[RPBE//rev-vdW-DF2] reaction Ru(CH2CHCHCH2)(PhEt)* → Ru(CH2CHCHCH2)* + PhEt* on Ru(0001) precovered with 3.8 NH per nm², 1.59 nm² cell, PhEt: ethylbenzene (remark: a bond is so stretched that an adsorbate may be little more than its pieces; the reactant is unbound in this method, so this means little): transition-state energy relative to the adsorbed reactant = 0.49 eV
[r²SCAN+rVV10//rev-vdW-DF2] AlH3F* → AlH3* + F* on the Al-terminated D0₂₃ ZrAl3(110) surface (remark: the same calculation in rev-vdW-DF2 missed its lab check): transition-state energy relative to the adsorbed reactant = 0.20 eV